Calculated properties

* LaCd₂ in P6/mmm, #191: linear response in r²SCAN electron-phonon coupling λ 0.91